Calculated properties

At the level of a mean-field microkinetic model on r2SCAN+rVV10//rev-vdW-DF2 (worse than guessing on published processes), thermal ALD of Ir on Ir(111) from Ir(C2H4)2Cp, then chd (doses: 10 Pa for 2 s then 100 Pa for 10 s, with 5 s purges, chd: 1,3-cyclohexadiene) (remark: this model missed its lab check; the model has no sink for the precursor's carbon, so any that stays limits growth; near this end, the cycles swing, perhaps falsely, and their mean is taken) shows an ALD window start temperature (temperature scan 50 to 400 °C) of 275 °C.